DFT results

- K3Tl2InI6 in Cm, #8: DFT-LDA (remark: doubtful: it includes the strain energy of another functional's geometry) heat of formation -1.19 eV atom⁻¹
- MnIrPtAl in F-43m: HSE06 hybrid DFT (remark: doubtful: the cell is unstable against strain in DFT) elastic stiffness constant C11 188.9 GPa, elastic stiffness constant C12 219.6 GPa, elastic stiffness constant C44 124.5 GPa
- LiFeF4 in Cmmm: r2SCAN meta-GGA (remark: doubtful) harmonic mean of the directional hole effective masses 1.970 m_e
- KRbI2O6 in Pm: r2SCAN meta-GGA CBM effective mass 0.49 m_e
- CdSe in Fm-3m, #225, (110) plane strained biaxially by -1.2%: MS2 DOS within ~0.2 eV of EF 0.218 states/eV per atom, Fermi-surface average of vF 3.484 10⁵ m/s, energy difference ΔE with respect to the unstrained lattice 2.541 meV/atom, average in-plane stress (tensile positive) -1.468 GPa
- TaVC2 in P4/mmm, #123: r²SCAN+rVV10 DOS within ~0.4 eV of EF 0.490 states/eV per atom
- MnFe2Si in Fm-3m, #225: PET-OMat-S (machine-learned potential) (remark: without LO-TO splitting) ω_max(Γ) 339 1/cm
- Mg4VSbAs6 in Cm, #8: DFT (PBEsol) volume 26.0 A^3/atom